- gallium(III) nitride [P6_3mc, no. 186], I1 stacking fault on (0001), under 3% compressive strain along the plane's normal, counting the work against that constant stress: r²SCAN (remark: not checked against measurements) fault energy 32.4 mJ/m²
- aqueous equilibrium [Ce(OH)(H2O)7]³⁺ ⇌ [CeO(H2O)6]²⁺ + H2O + H⁺: PBE0-D3(BJ)/SMD//B3LYP-D4 with no outer waters and a literature proton hydration energy (remark: the same calculation in ωB97M-V/SMD missed its lab check; the method's mean absolute error on like measurements is 4.1 log units) pKa at 25 °C -4.8
- a-HfO2/a-SiO2 capacitor with TiN(001) top and bottom electrodes and an extra 1.7 O atoms per nm², O atom (bonded to 1 Ti at 1.96 Å and 2 Hf at 2.00 to 2.13 Å; 2.7 Å from the defect's centre; 1.9 Å into the amorphous HfO2 from the electrode's outer plane) at interstitial F (1.8 Å into the amorphous HfO2 from the electrode's outer plane) in a stack: r2SCAN ΔSCF (remark: atoms' shifts narrowly missed their lab check; one small model of the interface; includes a wider rearrangement of the stack; the oxide's binding energies are probably too high) core-level O 1s binding energy (from the Fermi level, calibrated to one measured line) 530.44 eV
- amorphous oxide with a metal composition of In:Ga:Zn = 1:2:1, In atom (with a share of the trapped electrons; neighbours O at 2.06, 2.07, 2.26 and 2.32 Å; nearest metal In at 2.92 Å; 5.35 Å from the defect) at interstitial H (charge -1; as a hydroxyl; nearest metals In at 2.5 Å, In at 2.6 Å, In at 2.6 Å, Ga at 2.9 Å and In at 3.0 Å): LAK on r2SCAN geometries (remark: such values missed their lab check, which had only other elements; a learned potential made the glass; it may ionize in a larger cell; metals trap two of the electrons, and in HSE06 such forms are almost never as stable as charge +1; includes a lasting rearrangement of the glass) quadrupole coupling C_Q of ¹¹⁵In -282 MHz, field-gradient asymmetry η 0.88
- a-SiO2 slab with 4.1 surface OH per nm², reaction [C4H11O2Si]* + Mo(CO)6 → [C4H11O2Si]Mo(CO)5* + CO at a full inhibitor layer of butyltrihydroxysilane (bound by Si(nBu)(OH)3 + H* → SiC4H11O2* + H2O; 2.8 per nm²), less one molecule per cell,, 1.45 nm² cell, gas at 10 Pa: transition-state theory on ωB97M-V//r2SCAN+rVV10 (remark: not checked against measurements; one patch of a glass that a learned potential made; the slab has a lower form; with estimated vibrations) log10 of the net rate per site in s⁻¹, ignoring competing reactions (150 °C) -6.4, log10 of the net rate per site in s⁻¹, ignoring competing reactions (250 °C) -5.2, log10 of the net rate per site in s⁻¹, ignoring competing reactions (350 °C) -4.3
- Sc–Kr pair (neutral atoms, isolated), lowest electronic state found, classical scattering by the repulsive part of the potential, Kr striking Sc at rest, by laboratory energy: scalar-relativistic r2SCAN (remark: not checked against measurements) nuclear stopping cross section (at 286 eV) 564 eV Å², nuclear stopping cross section (at 859 eV) 983 eV Å², nuclear stopping cross section (at 2864 eV) 1600 eV Å², nuclear stopping cross section (at 8592 eV) 2330 eV Å²
- beta-silicon nitride, C-P pair (CN–PSi), charge +1, spin 1/2, on the N site with 3 Si at a mean 1.73 Å, about Cs symmetry, nucleus: N with 3 Si at 1.73 to 1.75 Å, 2.82 Å from the atom with the most spin, mean of 2 alike: DD-PBE0 on HSE06 geometries isotropic ¹⁴N hyperfine coupling a 7.42 MHz, axial ¹⁴N hyperfine coupling b (A∥ = a + 2b) 3.99 MHz, quadrupole coupling eQVzz/h of ¹⁴N -1.83 MHz, net spin on the atom (in its Voronoi cell) 0.070 electrons
- bare Ru(0001) slab, reaction [C5H7O2]* + HfCp2Cl2 → Cl* + [C5H7O2]Hf(C5H5)2Cl* (HfCp2Cl2 = dichlorobis(cyclopentadienyl)hafnium) at a full inhibitor layer of acetylacetone (enol) (bound by Hacac → C5H7O2* + ½ H2; 2.5 per nm²), 1.57 nm² cell, gas at 10 Pa: transition-state theory on optB88-vdW//r2SCAN+rVV10 (remark: not checked against measurements; an unconfirmed saddle; the product can fall back, so it assumes a further step that takes 1 s; with estimated vibrations) log10 of the net rate per site in s⁻¹, ignoring competing reactions (150 °C) -1.5, log10 of the net rate per site in s⁻¹, ignoring competing reactions (250 °C) -2.2, log10 of the net rate per site in s⁻¹, ignoring competing reactions (350 °C) -4.1
- gaseous CaMe, name: methylcalcium: ωB97M-V without VV10//ωB97X-D3(BJ) dipole moment 2.36 D
- amorphous oxide with a metal composition of In:Ga:Zn = 2:2:1, In atom (bonded to 5 O; 3.23 Å from the defect) at interstitial H (charge -1; as a hydroxyl; nearest metals In at 2.6 Å, In at 2.6 Å, In at 2.8 Å, Zn at 3.1 Å and In at 3.2 Å): LAK on r2SCAN geometries (remark: such values missed their lab check, which had only other elements; a learned potential made the glass; metals trap two of the electrons, and in HSE06 such forms are almost never as stable as charge +1; includes a lasting rearrangement of the glass) quadrupole coupling C_Q of ¹¹⁵In -208 MHz
- substrate-free Hf0.5Zr0.5O2 film 3 cation layers thick, cut parallel to the (011) plane of the non-polar Pbcn crystal, indexed on a 4.9 × 5.7 × 5.2 Å cell, Hf and Zr in alternate planes, bare: HSE06 on r2SCAN+rVV10 geometries (remark: not checked against measurements; it may have no barrier to the lower form; only metastable; the k-mesh can miss a band edge) ionisation energy (face with the higher vacuum level) 7.76 eV, ionisation energy (face with the lower vacuum level) 7.31 eV, electron affinity (face with the higher vacuum level) 2.93 eV, electron affinity (face with the lower vacuum level) 2.48 eV, calculated band gap (counting any surface states) 4.8 eV
- one fluorine atom introduced into the amorphous Ti35Si22N43 structure, mean over cells: r²SCAN (remark: not checked against measurements; the glass itself settled at a site, which makes this unsure; a learned potential made the glass) zero-point correction to the solution energy at the most stable site (from F2 gas) 0.02 eV, zero-point correction to the activation energy of diffusion -0.01 eV
- amorphous In-Ga-Zn oxide (In:Ga:Zn = 3:1:1), O atom (neighbours Zn at 1.97 Å (which has 4 O), In at 2.17 Å (6 O), In at 2.18 Å (6 O), In at 2.25 Å (6 O); 2.49 Å from the defect) with the most spin in its sphere at interstitial H (charge 0; as H on metal; nearest metals Zn at 1.7 Å, In at 1.9 Å, In at 3.4 Å, In at 3.5 Å and Zn at 3.6 Å): LAK on r2SCAN geometries (remark: a learned potential made the glass; the structure isn't a minimum in HSE06; this form is never the stable one in HSE06) isotropic ¹⁷O hyperfine coupling -46.0 MHz, principal ¹⁷O hyperfine value (smallest in size) -10.0 MHz, principal ¹⁷O hyperfine value (middle in size) -10.0 MHz, principal ¹⁷O hyperfine value (largest in size) -119 MHz
- molybdenum [Im-3m, no. 229], Cl interstitial at the 1/2⟨111⟩ edge dislocation, Burgers vector 1/2⟨111⟩, line along ⟨112⟩, glide plane (110), one defect per 7.7 Å of line: GGA-PBEsol distance from Cl to its nearest atom (at the core) 2.28 Å, Löwdin charge of Cl (at the core) 0.29 e, distance of its best site from the core's centre 1.5 Å, excess Voronoi volume of its best site in the clean core 6.9 %
- amorphous In-Zn oxide (In:Zn = 2:1), In atom (bonded to 5 O; 3.99 Å from the defect) at interstitial H (charge -1; as a hydroxyl; nearest metals Zn at 2.2 Å, In at 2.6 Å, Zn at 2.9 Å, In at 3.1 Å and In at 3.1 Å): r²SCAN (remark: not checked against measurements; a learned potential made the glass; the structure isn't a minimum in HSE06; it may ionize in a larger cell; metals trap two of the electrons, and in HSE06 such forms are almost never as stable as charge +1; includes a lasting rearrangement of the glass; without the cell's charged background, about 0.2 eV higher per unit of positive charge; with the core hole its sign may differ) initial-state In 1s binding-energy shift (relative to its element's mean in the defect-free film) 0.01 eV, initial-state In 1s binding-energy shift (relative to the same atom without the defect) -0.20 eV
- amorphous InGaZnO4 quenched at 3 K/ps, O atom (neighbours Zn at 2.14 Å (which has 4 O), In at 2.28 Å (6 O), In at 2.30 Å (6 O), In at 2.33 Å (6 O), In at 2.42 Å (6 O)), defect-free, quenched sample 4, 1 eV broadening, energy scale calibrated to ZnO's measured peak: LAK with a full core hole on r2SCAN geometries (remark: such values missed their lab check; a learned potential made the glass) onset of the O K-edge absorption (where the cross-section reaches 0.25 Mb) 531.72 eV, centroid of the O K-edge absorption (over 528 to 548 eV) 537.64 eV, peak energy of the O K-edge absorption (the only peak) 533.5 eV
- a shorted capacitor of wurtzite AlN (0001) between MoSi2(110) electrodes, 8 cation planes thick, tetragonal MoSi2 strained to fit the film, abrupt single-domain model, polarized from bottom to top, with one N moved from the film's outermost layer into the electrode at the bottom interface, one per 75 Å², neutral cell: LDA on r2SCAN+rVV10 geometries (remark: not checked against measurements; an electrode reconstructed) energy to move that N into the electrode 3.19 eV
- otherwise H-covered AlN(0001)-2×2 with N adatoms, reaction NH2* + H* → NH3(g) (recombinative desorption) at an adatom and the nearest rest atom (N-H and Al-NH2), 1.00 nm² cell: r2SCAN+rVV10 change in the cell's outward dipole (at the transition state, from the surface before the step) -0.08 e Å, change in the cell's outward dipole (after the step, with any gaseous product gone, from the surface before the step) -0.48 e Å
- TS for the gas-phase reaction of Al(CH3)3 with cyclo[OSiH2OSiH2OSiH2] to give Al(OSiH2OSiH2OSiH2CH3)(CH3)2, singlet path; second reactant: a molecular model of a siloxane ring of three Si; surface modeled: silica: ωB97X-D3(BJ) Al-C distance (breaking bond) 2.14 Å, Al-C Mayer bond order (breaking bond) 0.53, Si-O distance (breaking bond) 1.87 Å, Si-O Mayer bond order (breaking bond) 0.61, Al-O distance (forming bond) 1.81 Å, Al-O Mayer bond order (forming bond) 0.65
- a regular O atom near the interface of amorphous Al2O3 on amorphous InGaZnO4, 0.4 Å into the amorphous Al2O3 from interface 2, total charge +1, reaction: O-H → H on another O, sought towards the channel's middle: HISS (remark: one path at one site in one model; the start is hardly a minimum; not checked against measurements) forward barrier 0.04 eV, reaction energy (final less initial state) -0.91 eV
- the reaction SiFN(CH3)2* → N(CH3)2* + SiF* on Si-terminated C54-TiSi2(111): harmonic transition-state theory on r2SCAN+rVV10//rev-vdW-DF2 (remark: the same calculation in rev-vdW-DF2 missed its lab check on barriers) log10 of the forward rate constant in s⁻¹ (200 °C) 6.7, log10 of the forward rate constant in s⁻¹ (300 °C) 7.7, log10 of the forward rate constant in s⁻¹ (400 °C) 8.5
- the aqueous reaction HF + SiF2(OH)(SiH3) → SiF3(OH) + SiH4, undissociated molecules at 1 mol/L in pure water, no explicit solvent: r2SCAN-D4/SMD//B3LYP-D4 (remark: checked against only a few measurements; the continuum hydrates HF too weakly) Gibbs energy of reaction at 25 °C -144.9 kJ/mol
- vapor-phase ligand metathesis of RuCl2(CO)3 with AlH3 giving RuHCl(CO)3 and AlH2Cl: PBE0-D3(BJ)//ωB97X-D3(BJ) (remark: not checked against measurements) reaction enthalpy at 298 K -145.9 kJ/mol
- Ru4Si3 [Pnma]: RPBE//rev-vdW-DF2 (remark: not checked against measurements) harmonic free energy of formation at 200 °C -0.525 eV/atom, harmonic free energy of formation at 300 °C -0.527 eV/atom, harmonic free energy of formation at 400 °C -0.529 eV/atom
- gaseous Rh(OAc)2⁻, singlet, anion of: bis(acetato)rhodium: r2SCAN-D4//ωB97X-D3(BJ) electronic energy of the triplet relative to the singlet 0.31 eV
- layered hexagonal phase of Al0.67Sc0.33N with a lutetium cation fraction of 8.33%, constrained to stay flat, stress-free, one quasi-random Al28Sc16Lu4N48 cell: LDA (remark: not checked against measurements) lattice constant a 3.453 Å, lattice constant c 4.296 Å
- bare Cu(111) slab, reaction HfI4 → HfI3* + I*, 0.88 nm² cell: RPBE//r2SCAN+rVV10 (remark: not checked against measurements) reaction energy (from the separated reactants to the adsorbed products) -0.06 eV
- N on O's site in amorphous In-Ga-Zn oxide (In:Ga:Zn = 3:2:1), at an O site originally bonded to Ga at 1.89 Å, Zn at 1.94 Å, In at 2.18 Å, In at 2.49 Å: DD-PBE0 (remark: a learned potential made the glass; not checked against measurements, and a related check on crystals missed; a single hole may be bound too weakly; one site in one model) transition level below conduction band (+1/0) 1.35 eV, transition level below conduction band (0/-1) 1.30 eV, transition level above valence band (+1/0) 2.00 eV, transition level above valence band (0/-1) 2.06 eV
- Sn substituting for one Si atom in the outermost atomic layer of Si-terminated CoSi2(111): rev-vdW-DF2 height of Sn above the clean surface's top atoms 0.64 Å, displacement of Sn from the lattice site 0.64 Å, distance from Sn to the nearest Co 2.57 Å, distance from Sn to the nearest Si 3.02 Å, Bader charge of Sn 0.43 e, largest displacement of a host atom 0.04 Å
- H adatom on Pt(111), the most weakly bound atom of an adsorbed layer of 14.8 H atoms/nm² (7 per cell), with the others left on the surface, most stable site: rev-vdW-DF2 largest displacement of a host atom (in the cell, from all its H atoms together) 0.09 Å, strain energy of the host lattice (in the cell, from all its H atoms together) 0.08 eV
- ferroelectric o-phase (Pca21) Hf0.5Zr0.5O2 (001) layer between two grounded Mo (110) contacts, 8 cation planes thick, ordered alloy, bcc Mo strained to fit the film, abrupt single-domain model, polarization counted from cubic fluorite, with 1/2 F added for each outermost cation at its top interface, polarized toward the top interface: RPBE on r2SCAN+rVV10 geometries (remark: not checked against measurements) out-of-plane electric field in the film (negative if it opposes the polarization) 0.5 MV/cm
- CH adsorbed on CoAl(110) exposing both Al and Co atoms: rev-vdW-DF2 shortest bond from adsorbate C to surface Co 1.82 Å, shortest bond from adsorbate C to surface Al 2.35 Å, C-H bond length within the adsorbate 1.10 Å